Relaxed structures from a DFT study of these cases:
- a regular Si-Si bond with added F near the interface of SiO2 on Si0.5Ge0.5(001) strained to Si
- a regular Si-Si bond near the interface of SiO2 on Si0.5Ge0.5(001) strained to Si

They can include metastable forms and reference structures, such as a clean host or a free molecule. Learned potentials proposed many of the starting structures, and made any amorphous part.

A periodic cell (FGe44H6O69Si89, charge -1), relaxed in r2SCAN:
209
Lattice="10.8886 0 0 0 10.8886 0 0.5626 0.159 30.5215" pbc="T T T"
O 2.845 8.173 0.116
O 8.364 2.685 0.23
Si 4.371 4.154 0.621
Si 1.673 7.098 0.574
Si 3.918 9.333 0.611
Si 1.301 1.256 0.688
Si 7.268 1.56 0.746
Si 7.472 7.371 0.725
Si 9.109 9.114 0.711
Si 9.436 3.797 0.822
Si 2.777 5.404 1.853
Ge 0.103 8.243 1.93
Ge 5.599 8.24 1.925
Ge 5.705 2.816 2.03
Si 8.302 5.525 1.953
Si 2.795 10.897 1.977
Si 8.262 10.831 2.09
Ge 0.092 2.646 2.161
Ge 4.197 1.408 3.336
Ge 4.189 6.77 3.283
Si 1.514 4.099 3.388
Si 7.016 4.199 3.424
Ge 9.692 6.806 3.415
Si 1.45 9.567 3.382
Ge 9.606 1.268 3.536
Si 6.858 9.57 3.463
Si 2.817 8.176 4.678
Ge 5.504 0.032 4.845
Si 2.872 2.781 4.778
Si 8.322 2.813 4.794
Ge 0.153 5.414 4.848
Ge 5.557 5.452 4.808
Si 8.284 8.212 4.777
Ge 0.131 10.812 4.913
Si 4.057 9.537 6.133
Ge 1.523 1.4 6.212
Ge 6.924 1.493 6.165
Si 4.185 4.112 6.214
Ge 1.542 6.848 6.21
Ge 6.952 6.855 6.214
Si 9.638 4.086 6.25
Si 9.58 9.507 6.262
Si 8.269 0.108 7.53
Ge 5.453 8.245 7.522
Si 2.872 5.44 7.618
Si 8.283 5.424 7.607
Ge 10.991 8.173 7.647
Si 2.803 10.859 7.617
Ge 0.15 2.758 7.661
Ge 5.562 2.804 7.655
Si 6.763 9.744 8.783
Ge 4.192 1.332 9.004
Si 1.638 4.023 9.027
Ge 9.72 6.663 9.027
Ge 4.201 6.825 9.046
Si 1.489 9.519 9.046
Ge 9.624 1.356 9.062
Si 6.986 4.106 9.061
F 7.766 8.668 9.463
Ge 0.243 5.295 10.437
Si 2.922 2.698 10.462
Si 8.319 2.771 10.479
Ge 5.602 5.432 10.469
Si 2.846 8.201 10.45
Ge 10.992 10.817 10.483
Ge 5.564 10.89 10.463
Si 9.05 7.363 11.186
Ge 1.545 1.337 11.863
Ge 6.938 1.411 11.884
Si 4.239 4.064 11.877
Si 9.671 4.097 11.891
Ge 1.549 6.768 11.86
Si 9.633 9.466 11.905
Si 4.157 9.565 11.856
Ge 6.94 6.767 11.975
Ge 5.55 8.256 13.236
Si 8.222 10.799 13.191
Ge 11.05 2.717 13.265
Si 2.928 5.405 13.268
Si 8.332 5.381 13.328
Ge 11.028 8.127 13.279
Si 2.868 10.877 13.335
Ge 5.591 2.801 13.394
Ge 9.614 1.223 14.53
Si 1.533 9.418 14.641
Si 1.594 4.062 14.656
Ge 4.276 6.829 14.667
Si 6.921 9.53 14.695
Ge 4.189 1.389 14.822
Si 7.063 4.104 14.818
Ge 9.658 6.763 14.772
Si 10.96 10.698 15.885
Si 8.402 2.616 16.029
Si 2.854 8.148 16.05
Ge 11.146 5.381 16.113
Ge 5.837 5.69 16.149
Si 8.29 8.22 16.093
Si 3.037 2.985 16.217
Ge 5.64 10.891 16.199
O 1.085 0.891 16.586
Si 10.103 3.607 17.28
Si 4.248 4.58 17.373
Si 1.855 6.55 17.439
Si 4.024 9.602 17.407
Si 9.462 9.725 17.392
Si 7.351 1.129 17.47
Si 0.827 2.003 17.731
O 2.327 2.639 17.721
Ge 6.97 7.169 17.788
O 3.081 5.589 17.965
O 8.427 10.877 17.978
H 3.099 10.542 18.103
O 5.037 3.92 18.644
H 9.694 3.991 18.644
O 10.031 8.926 18.717
O 6.846 1.968 18.786
O 1.14 7.158 18.775
Si 5.39 8.552 18.918
O 0.364 1.188 19.058
Si 6.348 3.378 19.402
O 7.565 4.459 19.445
O 9.617 6.386 19.512
Si 10.662 7.636 19.475
Si 8.027 6.016 19.66
O 6.001 9.832 19.782
O 4.792 7.528 20.071
Si 10.944 1.226 20.634
O 5.873 3.11 20.913
O 9.351 1.17 20.995
O 11.058 8.119 20.974
O 0.681 2.6 21.184
O 7.743 6.329 21.249
O 4.667 0.787 21.304
Si 5.667 10.409 21.259
O 0.717 10.77 21.272
O 3.273 2.971 21.515
Si 4.731 2.344 21.749
Si 4.583 7.677 21.67
O 1.603 4.971 21.899
Si 10.945 9.431 21.907
O 7.052 10.914 21.902
O 3.052 7.282 22.015
Si 8.617 0.26 22.128
Si 1.797 3.351 22.064
O 4.95 9.205 22.089
O 9.364 9.712 22.16
O 5.528 6.677 22.511
Si 7.028 6.112 22.687
Si 2.341 6.076 22.822
O 7.009 4.553 23.149
O 5.21 2.533 23.291
O 0.794 9.163 23.313
O 8.782 0.987 23.557
O 1.541 2.837 23.573
O 3.487 5.243 23.609
O 1.352 6.682 23.941
O 7.726 6.969 23.875
Si 6.218 3.506 24.11
H 2.001 3.251 24.311
Si 0.678 8.05 24.473
O 10.035 7.73 24.785
Si 8.112 1.215 25
O 7.221 2.566 24.958
Si 3.935 5.128 25.146
O 5.359 4.381 25.17
Si 8.589 7.216 25.217
O 7.21 10.803 25.403
O 2.764 4.212 25.803
O 4.043 6.588 25.817
O 1.376 8.594 25.807
O 9.332 1.438 26.036
O 8.713 5.809 26.027
O 7.964 8.368 26.18
O 5.447 8.841 26.184
H 2.825 10.601 26.337
Si 6.892 9.563 26.408
O 0.772 2.695 26.645
Si 4.56 7.677 26.902
Si 2.158 9.441 26.939
Si 10.175 2.243 27.146
Si 2.048 3.574 27.104
O 9.376 3.617 27.491
Si 8.979 5.193 27.502
O 3.279 8.421 27.558
O 3.134 2.626 27.827
O 5.295 4.175 27.909
O 6.919 10.19 27.907
O 5.44 6.853 27.994
O 1.638 4.793 28.068
O 1.113 9.969 28.057
O 5.394 1.472 28.231
O 10.196 6.046 28.181
O 7.615 5.351 28.348
O 10.379 1.204 28.375
Si 4.582 2.839 28.512
Si 6.028 5.464 28.592
Si 6.164 0.249 28.983
Si 0.594 5.545 29.043
Si 11.028 10.771 29.073
O 9.901 9.755 29.651
O 1.411 6.742 29.756
H 7.722 7.308 29.816
O 5.096 10.23 29.797
O 7.251 0.937 29.951
O 4.425 3.141 30.094
O 10.923 4.471 30.099
H 2.407 2.297 30.178
O 5.733 5.406 30.189
O 0.941 0.325 30.397

A periodic cell (FGe44H6O69Si89, charge -1), relaxed in r2SCAN:
209
Lattice="10.8886 0 0 0 10.8886 0 0.5626 0.159 30.5215" pbc="T T T"
O 2.857 8.16 0.114
O 8.375 2.667 0.232
Si 4.38 4.141 0.617
Si 1.685 7.085 0.573
Si 3.929 9.322 0.612
Si 1.316 1.244 0.686
Si 7.277 1.541 0.746
Si 7.479 7.369 0.716
Si 9.117 9.109 0.71
Si 9.439 3.786 0.824
Si 2.789 5.39 1.855
Si 8.297 5.519 1.946
Ge 0.109 8.232 1.921
Ge 5.61 8.232 1.926
Ge 5.706 2.792 2.02
Si 2.808 10.886 1.979
Si 8.274 10.822 2.1
Ge 0.107 2.639 2.155
Ge 4.212 1.388 3.349
Ge 4.185 6.771 3.282
Si 1.528 4.082 3.393
Si 7.005 4.19 3.402
Ge 9.701 6.792 3.405
Si 1.45 9.56 3.371
Ge 9.61 1.281 3.54
Si 6.87 9.557 3.468
Si 2.833 8.197 4.673
Si 2.881 2.761 4.792
Si 8.312 2.831 4.779
Ge 0.166 5.404 4.847
Ge 5.54 5.426 4.791
Si 8.3 8.188 4.775
Ge 0.136 10.81 4.902
Ge 5.524 10.9 4.864
Ge 1.551 1.354 6.227
Ge 6.977 1.457 6.18
Si 4.193 4.095 6.232
Si 9.663 4.063 6.248
Ge 1.572 6.834 6.2
Ge 6.985 6.78 6.186
Si 4.121 9.486 6.168
Si 9.609 9.486 6.254
Ge 5.545 8.156 7.528
Ge 5.575 2.767 7.649
Si 2.872 5.437 7.643
Si 8.297 5.39 7.62
Ge 0.154 8.188 7.639
Si 2.892 10.857 7.626
Si 8.283 10.901 7.558
Ge 0.154 2.724 7.658
Si 6.183 10.277 8.28
Si 1.514 4.107 9.048
Ge 9.654 6.763 9.025
Si 1.536 9.537 9.037
Ge 9.614 1.319 9.053
Ge 4.091 1.461 9.052
Si 6.981 4.08 9.062
Ge 4.232 6.816 9.061
F 7.31 8.82 9.951
Ge 5.472 0.08 10.447
Si 8.304 2.732 10.476
Si 2.829 2.833 10.5
Ge 5.623 5.412 10.488
Ge 11.018 5.386 10.468
Si 2.874 8.211 10.452
Ge 11.036 10.834 10.472
Si 8.469 7.947 10.673
Ge 1.574 6.761 11.847
Ge 1.573 1.34 11.871
Ge 6.915 1.37 11.877
Si 9.676 4.025 11.899
Si 4.237 4.083 11.902
Si 9.693 9.47 11.905
Si 4.198 9.562 11.863
Ge 7.038 6.66 12.02
Ge 5.621 8.225 13.211
Si 8.235 10.782 13.188
Ge 11.087 2.698 13.29
Si 2.937 5.414 13.29
Ge 11.034 8.082 13.27
Si 2.888 10.855 13.335
Ge 5.59 2.777 13.387
Si 8.376 5.294 13.395
Ge 9.605 1.233 14.53
Si 1.495 9.43 14.612
Si 1.611 4.062 14.673
Ge 4.285 6.862 14.656
Si 6.939 9.517 14.694
Ge 4.192 1.379 14.828
Si 7.019 4.082 14.832
Ge 9.673 6.745 14.788
Si 10.942 10.704 15.884
Si 8.394 2.616 16.037
Si 2.833 8.163 16.028
Ge 11.16 5.368 16.13
Ge 5.831 5.704 16.147
Si 8.299 8.214 16.098
Si 3.049 2.978 16.229
Ge 5.642 10.879 16.194
O 1.097 0.874 16.58
Si 10.109 3.59 17.285
Si 4.255 4.582 17.376
Si 1.862 6.557 17.436
Si 4.011 9.604 17.398
Si 9.462 9.726 17.4
Si 7.34 1.123 17.475
Si 0.836 1.984 17.729
O 2.333 2.625 17.727
Ge 6.972 7.169 17.793
O 3.092 5.603 17.957
O 8.419 10.872 17.978
H 3.111 10.555 18.111
O 5.045 3.931 18.647
H 9.702 3.968 18.652
O 10.035 8.929 18.723
O 6.835 1.964 18.788
O 1.149 7.172 18.77
Si 5.381 8.549 18.908
O 0.368 1.169 19.053
Si 6.351 3.378 19.408
O 7.575 4.453 19.44
O 9.625 6.384 19.5
Si 10.668 7.638 19.477
Si 8.036 6.009 19.661
O 5.983 9.836 19.763
O 4.791 7.522 20.059
Si 10.952 1.215 20.632
O 5.874 3.112 20.916
O 9.36 1.159 20.99
O 11.062 8.113 20.976
O 0.691 2.592 21.171
O 7.757 6.319 21.249
Si 5.669 10.403 21.25
O 4.675 0.785 21.304
O 0.727 10.762 21.272
O 3.278 2.963 21.523
Si 4.587 7.668 21.661
Si 4.737 2.34 21.756
O 1.609 4.965 21.89
Si 10.956 9.425 21.914
O 7.062 10.895 21.881
O 3.057 7.273 22.006
Si 8.622 0.253 22.125
Si 1.799 3.345 22.063
O 4.955 9.196 22.078
O 9.376 9.709 22.167
O 5.536 6.667 22.495
Si 7.035 6.104 22.686
Si 2.348 6.067 22.817
O 7.015 4.545 23.148
O 5.223 2.523 23.294
O 0.809 9.156 23.315
O 8.775 0.99 23.548
O 1.53 2.835 23.569
O 3.494 5.235 23.602
O 1.358 6.673 23.934
O 7.727 6.964 23.872
Si 6.226 3.5 24.115
H 1.982 3.248 24.312
Si 0.686 8.039 24.474
O 10.04 7.721 24.77
Si 8.118 1.209 25.001
O 7.229 2.562 24.965
Si 3.936 5.123 25.143
O 5.362 4.376 25.167
Si 8.597 7.208 25.214
O 7.217 10.795 25.398
O 2.762 4.209 25.796
O 4.046 6.583 25.809
O 1.38 8.575 25.81
O 9.345 1.427 26.027
O 8.721 5.8 26.019
O 7.977 8.363 26.174
O 5.458 8.829 26.174
H 2.827 10.587 26.328
Si 6.9 9.555 26.405
O 0.784 2.683 26.637
Si 4.57 7.667 26.898
Si 2.165 9.429 26.939
Si 10.186 2.233 27.14
Si 2.059 3.561 27.1
O 9.386 3.607 27.478
Si 8.992 5.184 27.495
O 3.291 8.413 27.554
O 3.155 2.612 27.806
O 5.314 4.162 27.9
O 6.926 10.177 27.902
O 5.452 6.84 27.983
O 1.651 4.771 28.075
O 1.12 9.958 28.054
O 5.411 1.461 28.23
O 10.215 6.035 28.163
O 7.63 5.344 28.343
O 10.391 1.195 28.369
Si 4.597 2.828 28.504
Si 6.042 5.452 28.588
Si 6.176 0.235 28.984
Si 0.605 5.534 29.042
Si 11.037 10.763 29.072
O 9.906 9.752 29.647
O 1.426 6.728 29.751
H 7.727 7.309 29.807
O 5.105 10.217 29.793
O 7.27 0.916 29.946
O 4.428 3.136 30.082
O 10.916 4.468 30.094
H 2.419 2.281 30.17
O 5.743 5.394 30.182
O 0.953 0.315 30.393

A periodic cell (FGe44H6O69Si89, charge -1), relaxed in r2SCAN:
209
Lattice="10.8886 0 0 0 10.8886 0 0.5626 0.159 30.5215" pbc="T T T"
O 2.861 8.151 0.122
O 8.374 2.659 0.239
Si 4.394 4.139 0.629
Si 1.69 7.077 0.586
Si 3.934 9.312 0.619
Si 1.32 1.231 0.698
Si 7.502 7.344 0.74
Si 9.136 9.095 0.731
Si 7.278 1.536 0.76
Si 9.444 3.773 0.831
Si 2.799 5.386 1.864
Ge 5.624 8.222 1.926
Ge 5.715 2.793 2.046
Si 8.312 5.493 1.979
Ge 0.132 8.225 1.953
Si 2.811 10.871 1.993
Si 8.276 10.809 2.105
Ge 0.105 2.622 2.163
Ge 4.215 6.758 3.291
Ge 4.212 1.379 3.357
Si 1.531 4.07 3.388
Ge 9.709 6.783 3.421
Si 1.483 9.548 3.417
Ge 9.618 1.252 3.545
Si 7.02 4.164 3.458
Si 6.874 9.545 3.477
Si 2.879 8.168 4.711
Si 2.881 2.754 4.791
Si 8.319 2.762 4.827
Ge 0.177 5.389 4.841
Ge 5.559 5.432 4.832
Si 8.305 8.188 4.787
Ge 0.135 10.793 4.925
Ge 5.533 10.899 4.867
Ge 1.536 1.371 6.227
Ge 6.973 1.404 6.231
Si 9.664 4.05 6.236
Si 4.196 4.073 6.236
Ge 1.598 6.804 6.187
Ge 6.975 6.825 6.229
Si 4.137 9.507 6.196
Si 9.607 9.468 6.275
Si 2.875 5.412 7.638
Si 8.292 5.367 7.603
Ge 0.168 8.114 7.624
Ge 5.531 8.202 7.617
Si 2.833 10.842 7.63
Si 8.257 10.866 7.645
Ge 0.151 2.741 7.669
Ge 5.586 2.764 7.653
Ge 4.163 1.369 9.012
Ge 9.659 6.671 9.017
Si 6.838 9.568 9.037
Ge 9.631 1.356 9.076
Si 1.555 4.073 9.052
Si 6.969 4.093 9.066
Ge 4.201 6.791 9.069
Si 1.506 9.521 9.053
F 9.482 9.378 9.16
Si 8.457 8.339 10.236
Si 2.91 2.773 10.453
Si 8.307 2.765 10.474
Ge 11.038 5.344 10.466
Ge 5.651 5.465 10.497
Si 2.858 8.211 10.452
Ge 5.502 10.904 10.463
Ge 11.051 10.873 10.524
Ge 1.532 6.782 11.841
Ge 7.128 6.918 11.781
Ge 1.597 1.389 11.871
Ge 6.917 1.396 11.871
Si 4.252 4.103 11.863
Si 9.659 4.061 11.909
Si 9.616 9.506 11.904
Si 4.162 9.566 11.883
Ge 10.973 8.112 13.245
Ge 5.63 8.235 13.172
Si 8.216 10.822 13.216
Ge 11.081 2.734 13.282
Si 2.918 5.426 13.253
Si 8.329 5.447 13.268
Si 2.872 10.899 13.342
Ge 5.575 2.804 13.371
Ge 9.609 1.266 14.529
Ge 4.286 6.873 14.61
Si 1.47 9.449 14.575
Si 1.601 4.093 14.662
Si 7.037 4.163 14.737
Si 6.903 9.543 14.687
Ge 4.188 1.407 14.831
Ge 9.643 6.771 14.772
Si 10.94 10.725 15.872
Si 8.382 2.681 15.988
Si 2.824 8.178 15.976
Ge 11.138 5.395 16.109
Ge 5.821 5.719 16.111
Si 8.277 8.246 16.084
Si 3.035 3.006 16.221
Ge 5.622 10.898 16.198
O 1.096 0.886 16.581
Si 10.095 3.616 17.266
Si 7.327 1.173 17.433
Si 4.245 4.613 17.356
Si 1.846 6.589 17.399
Si 3.986 9.61 17.38
Si 9.446 9.759 17.38
Si 0.82 2.006 17.717
O 2.313 2.658 17.718
Ge 6.955 7.185 17.77
O 3.082 5.642 17.926
O 8.423 10.936 17.936
H 3.069 10.543 18.093
O 5.032 3.981 18.64
H 9.694 3.998 18.634
O 1.132 7.218 18.727
O 10.007 8.969 18.714
O 6.824 2.007 18.75
Si 5.359 8.555 18.892
O 0.355 1.201 19.048
Si 6.34 3.412 19.388
O 7.567 4.481 19.433
Si 10.655 7.673 19.449
O 9.615 6.418 19.479
Si 8.027 6.039 19.647
O 5.966 9.844 19.745
O 4.781 7.53 20.054
Si 10.943 1.236 20.627
O 5.866 3.126 20.896
O 11.064 8.135 20.949
O 9.351 1.177 20.989
O 0.681 2.609 21.176
O 7.758 6.342 21.241
Si 5.661 10.413 21.232
O 4.67 0.798 21.29
O 0.721 10.782 21.262
O 3.274 2.974 21.516
Si 4.735 2.353 21.74
Si 4.585 7.678 21.655
O 1.608 4.976 21.894
Si 10.952 9.44 21.894
O 7.056 10.903 21.862
O 3.058 7.282 22.011
Si 8.615 0.259 22.114
Si 1.797 3.356 22.062
O 4.951 9.209 22.067
O 9.37 9.716 22.148
O 5.538 6.683 22.493
Si 7.038 6.119 22.678
Si 2.346 6.078 22.821
O 7.016 4.558 23.14
O 5.225 2.536 23.277
O 0.802 9.165 23.297
O 8.766 0.979 23.547
O 1.534 2.843 23.57
O 3.489 5.245 23.612
O 1.351 6.685 23.933
O 7.735 6.971 23.87
Si 6.228 3.509 24.102
H 1.994 3.25 24.311
Si 0.685 8.057 24.463
O 10.042 7.745 24.78
Si 8.113 1.212 24.998
O 7.228 2.568 24.953
Si 3.938 5.123 25.149
O 5.365 4.378 25.164
Si 8.6 7.218 25.214
O 7.21 10.803 25.411
O 2.771 4.203 25.807
O 4.049 6.58 25.824
O 1.396 8.602 25.789
O 9.341 1.435 26.023
O 8.733 5.81 26.02
O 7.97 8.366 26.177
O 5.452 8.833 26.192
Si 6.896 9.559 26.413
H 2.839 10.602 26.358
O 0.785 2.68 26.65
Si 4.565 7.668 26.911
Si 2.165 9.436 26.94
Si 10.182 2.232 27.143
Si 2.059 3.561 27.11
O 9.387 3.61 27.482
Si 8.993 5.188 27.495
O 3.28 8.411 27.561
O 3.148 2.616 27.831
O 5.308 4.164 27.91
O 6.928 10.179 27.914
O 5.443 6.843 28.003
O 1.104 9.95 28.048
O 1.646 4.776 28.078
O 5.407 1.46 28.236
O 10.211 6.037 28.178
O 7.626 5.348 28.336
O 10.376 1.187 28.37
Si 4.597 2.829 28.516
Si 6.041 5.454 28.595
Si 6.171 0.236 28.992
Si 0.601 5.532 29.052
Si 11.033 10.759 29.073
O 9.914 9.744 29.669
O 1.42 6.723 29.771
H 7.762 7.28 29.829
O 5.101 10.215 29.801
O 7.257 0.918 29.964
O 4.445 3.131 30.098
O 10.916 4.46 30.102
H 2.445 2.282 30.207
O 5.758 5.389 30.193
O 0.967 0.316 30.381

A periodic cell (FGe44H6O69Si89, net moment 1 μB), relaxed in r2SCAN:
209
Lattice="10.8886 0 0 0 10.8886 0 0.5626 0.159 30.5215" pbc="T T T"
O 2.855 8.163 0.121
O 8.373 2.673 0.237
Si 4.378 4.146 0.613
Si 1.681 7.088 0.568
Si 3.927 9.326 0.607
Si 1.307 1.246 0.685
Si 7.276 1.546 0.742
Si 7.479 7.363 0.726
Si 9.114 9.109 0.71
Si 9.44 3.79 0.824
Si 2.785 5.395 1.852
Ge 0.108 8.235 1.921
Ge 5.607 8.235 1.925
Ge 5.708 2.8 2.02
Si 8.297 5.513 1.96
Si 2.806 10.889 1.975
Si 8.27 10.824 2.096
Ge 0.102 2.64 2.159
Ge 4.207 1.398 3.34
Ge 4.19 6.768 3.281
Si 1.524 4.088 3.388
Si 7.007 4.18 3.422
Ge 9.701 6.797 3.405
Si 1.453 9.563 3.371
Ge 9.607 1.275 3.538
Si 6.868 9.559 3.464
Si 2.821 8.18 4.672
Si 2.881 2.771 4.782
Si 8.312 2.808 4.801
Ge 0.157 5.403 4.84
Ge 5.544 5.431 4.799
Si 8.297 8.197 4.772
Ge 5.518 10.906 4.848
Ge 0.136 10.811 4.901
Si 4.077 9.52 6.132
Ge 1.533 1.381 6.211
Ge 6.953 1.445 6.189
Si 4.192 4.095 6.227
Si 9.648 4.077 6.248
Ge 1.561 6.827 6.2
Ge 6.97 6.814 6.193
Si 9.609 9.485 6.25
Ge 5.478 8.197 7.491
Si 8.311 0.042 7.558
Ge 5.579 2.779 7.649
Si 2.875 5.436 7.639
Si 8.284 5.407 7.623
Ge 0.152 8.185 7.64
Si 2.838 10.862 7.613
Ge 0.15 2.747 7.655
Si 6.539 9.945 8.637
Ge 4.125 1.416 9.013
Si 1.55 4.081 9.047
Ge 9.703 6.717 9.023
Si 1.524 9.532 9.045
Ge 9.63 1.347 9.066
Si 6.985 4.086 9.066
Ge 4.219 6.825 9.058
F 7.354 8.71 9.798
Ge 5.477 0.091 10.474
Si 8.31 2.748 10.484
Si 2.867 2.781 10.48
Ge 5.622 5.422 10.479
Ge 11.062 5.352 10.48
Si 2.866 8.213 10.458
Ge 11.038 10.842 10.474
Si 8.552 7.884 10.701
Ge 1.578 1.34 11.875
Ge 6.923 1.399 11.893
Si 9.682 4.032 11.911
Si 4.24 4.079 11.889
Ge 1.571 6.769 11.86
Si 9.679 9.493 11.901
Si 4.188 9.558 11.872
Ge 7.027 6.675 12.017
Ge 5.62 8.234 13.222
Si 8.224 10.792 13.196
Ge 11.092 2.701 13.296
Si 2.936 5.41 13.285
Ge 11.021 8.092 13.271
Si 2.887 10.862 13.344
Ge 5.587 2.794 13.397
Si 8.377 5.31 13.395
Ge 9.609 1.233 14.532
Si 1.495 9.431 14.614
Si 1.613 4.066 14.678
Ge 4.291 6.849 14.655
Si 6.938 9.525 14.705
Ge 4.193 1.386 14.835
Si 7.026 4.094 14.837
Ge 9.669 6.755 14.797
Si 10.946 10.707 15.891
Si 8.4 2.621 16.035
Si 2.836 8.157 16.018
Ge 11.159 5.373 16.131
Si 8.297 8.222 16.108
Si 3.05 2.984 16.236
Ge 5.838 5.71 16.157
Ge 5.64 10.885 16.201
O 1.094 0.892 16.57
Si 10.11 3.597 17.289
Si 4.257 4.587 17.384
Si 1.861 6.563 17.438
Si 4.007 9.603 17.392
Si 9.465 9.733 17.409
Si 7.341 1.133 17.477
Si 0.835 1.987 17.736
O 2.333 2.63 17.729
Ge 6.973 7.178 17.804
O 3.092 5.609 17.954
O 8.421 10.883 17.974
H 3.091 10.554 18.084
H 9.692 3.983 18.648
O 5.046 3.94 18.652
O 10.034 8.935 18.726
O 6.836 1.977 18.781
O 1.147 7.184 18.763
Si 5.373 8.557 18.915
O 0.365 1.164 19.049
Si 6.353 3.386 19.416
O 7.576 4.461 19.438
O 9.628 6.391 19.498
Si 10.67 7.646 19.485
Si 8.042 6.014 19.673
O 5.971 9.849 19.758
O 4.783 7.527 20.058
Si 10.956 1.219 20.635
O 5.88 3.113 20.92
O 9.364 1.165 20.991
O 11.067 8.12 20.979
O 0.7 2.6 21.155
O 4.674 0.791 21.308
O 7.762 6.324 21.256
Si 5.668 10.41 21.253
O 0.733 10.767 21.273
O 3.283 2.975 21.519
Si 4.584 7.671 21.664
Si 4.738 2.346 21.762
O 1.608 4.972 21.891
Si 10.961 9.433 21.921
O 7.066 10.898 21.871
O 3.055 7.278 22.009
Si 8.624 0.258 22.127
Si 1.802 3.352 22.058
O 4.959 9.199 22.076
O 9.381 9.715 22.169
O 5.535 6.666 22.488
Si 7.034 6.107 22.693
Si 2.346 6.072 22.822
O 7.015 4.548 23.152
O 5.222 2.53 23.299
O 0.812 9.161 23.322
O 8.77 0.995 23.55
O 1.528 2.832 23.56
O 3.492 5.24 23.606
O 1.357 6.677 23.94
O 7.719 6.971 23.879
Si 6.226 3.505 24.121
H 1.981 3.24 24.306
Si 0.683 8.043 24.478
O 10.036 7.725 24.769
Si 8.114 1.213 25.003
O 7.226 2.567 24.972
Si 3.935 5.126 25.146
O 5.363 4.383 25.173
Si 8.594 7.213 25.217
O 7.213 10.799 25.4
O 2.763 4.208 25.8
O 4.041 6.585 25.818
O 1.371 8.577 25.82
O 9.339 1.428 26.033
O 8.719 5.805 26.024
O 7.976 8.366 26.181
O 5.456 8.832 26.18
H 2.818 10.593 26.331
Si 6.898 9.557 26.404
O 0.779 2.685 26.64
Si 4.565 7.672 26.901
Si 2.16 9.433 26.941
Si 10.181 2.236 27.142
Si 2.054 3.562 27.1
O 9.384 3.61 27.488
Si 8.985 5.186 27.497
O 3.288 8.421 27.561
O 3.143 2.616 27.821
O 5.304 4.167 27.909
O 6.925 10.181 27.905
O 5.445 6.847 27.993
O 1.644 4.774 28.076
O 1.121 9.961 28.067
O 5.405 1.466 28.236
O 10.204 6.039 28.177
O 7.624 5.347 28.349
O 10.387 1.2 28.377
Si 4.588 2.832 28.507
Si 6.036 5.459 28.588
Si 6.173 0.24 28.979
Si 0.6 5.538 29.04
Si 11.032 10.767 29.072
O 9.902 9.753 29.654
O 1.421 6.733 29.753
H 7.728 7.295 29.819
O 5.107 10.222 29.798
O 7.264 0.919 29.952
O 4.425 3.135 30.092
O 10.923 4.478 30.109
H 2.413 2.288 30.176
O 5.742 5.399 30.188
O 0.939 0.317 30.406
